Computed values

orthorhombic Cr4Sb3AsO16 [#69]
functional: r2SCAN+U
net magnetization: 0.00 Bohr magnetons per atom

rhombohedral Cr2SbAsO6 [#146]
functional: r2SCAN+rVV10
mass per unit volume: 4.85 g cm⁻³
energy above the convex hull of competing phases: 11 meV per atom
cohesive energy (E_coh): 4.98 eV atom⁻¹